Computed values

Compound, Symmetry, Case, Theory, Energy of formation [eV]
Cd8SSeTe6, R3m, "neutral Te vacancy (site 3 of 6), 48-atom cell, from the pure elements", DFT (PBEsol), 2.38
BiCuZn, "F-43m, #216", "Zn_Bi⁰ defect, relative to the pure elements, supercell of 24 atoms", r2SCAN+SOC, 0.11